Calculated properties

interstitial O near the a-HfO2/a-InGaZnO4 interface, 5.5 Å from interface 2 in a-HfO2, coordinated by 2 Hf and 1 O in the +2 charge state and by 3 Hf in the -2 charge state by HISS (remark: one site in one model; the defect moves or rebonds away from this site; not converged with the cell's size; its depth differs with its charge; the same calculation in HSE06 missed its lab check) -> effective correlation energy U (charge -1) -0.37 eV
V_O near the Al2O3/Si(001) interface, 6.7 Å from the lower Si(001) interface (interface 2) into the amorphous Al2O3, bonded to 3 Al atoms by TASK (remark: one site in one model; a lower structure may be missing; the same calculation in HSE06 missed its lab check) -> effective correlation energy U (charge +1) 0.31 eV
an N vacancy near the interface of Si3N4 on GaN(1-100), 4.1 Å into the amorphous Si3N4 from interface 2, at a site bonded to 3 Si by HSE06 (remark: one site in one model; this method missed its lab check) -> effective correlation energy U (charge 0) -0.13 eV
vacant Si site near the SiO2/Si(001) interface (structural model 3), Δz = 3.4 Å into Si from interface 1, site with coordination 4 (all Si) by HISS (remark: one site in one model; a nearby site is lower; a lower state of another sort isn't counted; includes a wider rearrangement of the stack; the same calculation in HSE06 missed its lab check) -> effective correlation energy U (charge -1) 0.50 eV
an As vacancy near the interface of Al2O3 on As-terminated In0.5Ga0.5As(001), 1.1 Å into the In0.5Ga0.5As from interface 1, the upper As-terminated (001) face of In0.5Ga0.5As against Al2O3, at a site bonded to 1 Al + 1 Ga + 1 In by HSE06 (remark: one site in one model; not converged with the cell's size; a charge may be bound only by the small cell; this method missed its lab check) -> effective correlation energy U (charge +1) 1.15 eV, effective correlation energy U (charge 0) 0.12 eV
arsenic vacancy (V_As) close to the interface of gallium-terminated GaAs(001) with Al2O3, at 7.6 Å into GaAs off interface 1, the cation-terminated GaAs (001) upper face bordering Al2O3, with bonds to 4 Ga by HSE06 (remark: one site in one model; this method missed its lab check) -> effective correlation energy U (charge +2) -0.36 eV, effective correlation energy U (charge +1) 1.06 eV, effective correlation energy U (charge 0) -0.13 eV
V_Al near the interface of coherently strained Al0.5Ga0.5N on GaN(0001), in Al0.5Ga0.5N, 3.5 Å from interface 2 (GaN (000-1), N face, against Al0.5Ga0.5N), 4 N neighbours by HISS (remark: one site in one model; the defect moves or rebonds away from this site; not converged with the cell's size; a broken-symmetry spin state; the same calculation in HSE06 missed its lab check) -> effective correlation energy U (charge +2) -0.92 eV
N vacancy near the SiO2/Al0.25Ga0.75N interface, polar faces of Al0.25Ga0.75N, 3.9 Å into the Al0.25Ga0.75N from interface 1, the metal face, (0001), of Al0.25Ga0.75N against SiO2, at a site bonded to 2 Al + 2 Ga by HSE06 (remark: one site in one model; includes a wider rearrangement of the stack; this method missed its lab check) -> effective correlation energy U (charge +1) 2.68 eV, effective correlation energy U (charge 0) 0.17 eV
model 3 of an O vacancy near the interface of SiO2 on polar 4H-SiC faces, 0.8 Å into the amorphous SiO2 from interface 1, the Si face (0001) of 4H-SiC against SiO2, site bonded to 2 Si by TASK (remark: one site in one model; the carrier is trapped on other atoms nearby; the same calculation in HSE06 missed its lab check) -> effective correlation energy U (charge 0) 4.65 eV
H interstitial near the HfO2–Si(001) interface, 0.7 Å into the amorphous HfO2 from interface 1, the upper (001) face of Si against HfO2, bonded to 1 O at charge +1, bonded to 1 Hf + 1 Si at charge -1 by r2SCAN (remark: one site in one model; its rebonding leaves an atom further out short of a bond; its depth differs with its charge; the same calculation in HSE06 missed its lab check) -> effective correlation energy U (charge 0) -2.31 eV
near-interface V_Si at Al2O3/4H-SiC(0001), depth 3.3 Å in 4H-SiC from interface 1, Si-face (0001) 4H-SiC/Al2O3, 4-fold C-coordinated site by r2SCAN (remark: one site in one model; the same calculation in HSE06 missed its lab check) -> effective correlation energy U (charge -2) 0.53 eV, effective correlation energy U (charge -3) 0.52 eV
near-interface H_i at the GaN(0001)/Al2SiO5 interface, N-face (000-1) GaN/Al2SiO5 interface 2, 0.3 Å on the GaN side, bonded to 1 N in charge state +1, to 1 Si in charge state -1 by TASK (remark: one site in one model; the H stays a proton, with its electrons on the stack's own atoms; the same calculation in HSE06 missed its lab check) -> effective correlation energy U (charge 0) -1.91 eV
interstitial O near the a-Al2O3/a-In3GaZn2O8 interface, 1.3 Å from interface 1 in a-Al2O3, bonded to 2 O for q = +2 and to 3 Al for q = -2 by HSE06 (remark: one site in one model; includes a wider rearrangement of the stack; not converged with the cell's size; its depth differs with its charge; this method missed its lab check) -> effective correlation energy U (charge +1) 1.41 eV
H_i near the interfaces of HfO2 with a SiO2 interlayer on Si(001), 1.3 Å inside amorphous SiO2 from interface 1 between SiO2 and the upper (001) surface of Si, coordinated by 1 Si (q = +1) or 1 Si (q = -1) by HISS (remark: one site in one model; its rebonding leaves an atom further out short of a bond; not converged with the cell's size; the same calculation in HSE06 missed its lab check) -> effective correlation energy U (charge 0) -0.09 eV
interstitial O near the interface of amorphous HfO2 on amorphous In3GaZn2O8, 5.4 Å into the amorphous In3GaZn2O8 from interface 2, bonded to 2 O at charge +2, bonded to 2 In + 1 Zn at charge -2 by HSE06 (remark: one site in one model; includes a wider rearrangement of the stack; the defect moves or rebonds away from this site; not converged with the cell's size; its depth differs with its charge; this method missed its lab check) -> effective correlation energy U (charge 0) 1.03 eV, effective correlation energy U (charge -1) -0.72 eV
oxygen vacancy (V_O) close to the interface of indium-terminated InP(001) with Al2O3, 5.8 Å into the amorphous Al2O3 from interface 2, the lower cation-terminated (001) face of InP against Al2O3, at a site bonded to 3 Al by HISS (remark: one site in one model; a nearby site is lower; a lower state of another sort isn't counted; not converged with the cell's size; a lower structure may be missing; the same calculation in HSE06 missed its lab check) -> effective correlation energy U (charge +1) 0.10 eV
a Ge dangling bond (backed by two Ge and one O) near the interface of SiO2 on Ge(001), 0.6 Å into the Ge from interface 1 by HISS (remark: one site in one model; the same calculation in HSE06 failed its lab check on Si and SiC) -> effective correlation energy U (charge 0) 0.04 eV
oxygen vacancy close to the interface between amorphous Al2O3 and (-201) β-Ga2O3, at a depth of 5.0 Å in amorphous Al2O3 from interface 1, 3-fold coordinated by Al by HSE06 (remark: one site in one model; a lower structure may be missing; this method missed its lab check) -> effective correlation energy U (charge +1) -0.93 eV
interstitial O near the interface of orthorhombic Hf0.5Zr0.5O2(100) on amorphous SiO2, 3.0 Å into the orthorhombic Hf0.5Zr0.5O2 from interface 2, bonded to 1 Hf + 2 Zr at charge +1, bonded to 1 Hf + 2 Zr at charge -2 by TASK (remark: one site in one model; the defect moves or rebonds away from this site; its depth differs with its charge; the same calculation in HSE06 missed its lab check) -> effective correlation energy U (charge -1) -0.93 eV
intact O2 molecule in the interstitial space of amorphous In–Ga–Zn oxide (In/Ga/Zn = 2/1/2), at a void-edge site hosting molecular O2 (S = 1) at q = 0, neither O coordinated to a metal by r2SCAN (remark: a learned potential made the glass; not checked against measurements, and a related check on crystals missed; one site in one model; includes a lasting rearrangement of the glass) -> effective correlation energy U -0.64 eV
silicon vacancy close to the Si(001)/Si2N2O interface, Δz = 3.5 Å into Si from interface 2, site with coordination 4 (all Si) by HSE06 (remark: one site in one model; a nearby site is lower; a lower state of another sort isn't counted; includes a wider rearrangement of the stack; its rebonding leaves an atom further out short of a bond; not converged with the cell's size; this method missed its lab check) -> effective correlation energy U (charge +1) 0.79 eV
a-Ga2O3:O_i, site hosting a peroxide (O–O) dimer at q = 0, O neighbours Ga at 1.93 and 1.95 Å, partner O neighbours Ga at 1.93 Å by DD-PBE0 (remark: a learned potential made the glass; not checked against measurements, and a related check on crystals missed; a single hole may be bound too weakly; one site in one model; includes a lasting rearrangement of the glass) -> effective correlation energy U -0.65 eV
interstitial O near the interface of amorphous HfO2 on amorphous InGaZn4O7, 2.4 Å into the amorphous HfO2 from interface 1, bonded to 3 Hf + 1 O at charge +2, bonded to 4 Hf at charge -2 by r2SCAN (remark: one site in one model; the defect moves or rebonds away from this site; its depth differs with its charge; the same calculation in HSE06 missed its lab check) -> effective correlation energy U (charge +1) -1.20 eV
O-vacancy defect near the Hf0.5Zr0.5O2(100) (orthorhombic)/Al2O3 (amorphous) interface, 0.1 Å into the orthorhombic Hf0.5Zr0.5O2 from interface 2, at a site bonded to 1 Al + 1 Hf + 1 Zr by r2SCAN (remark: one site in one model; the same calculation in HSE06 missed its lab check) -> effective correlation energy U (charge +1) -0.55 eV